DFT results

Q: What does DFT (LDA) give for WNbS3Te [P3m1, #156] (remark: doubtful: it includes the strain energy of another functional's geometry)?
A: The formation enthalpy is -0.91 eV/atom.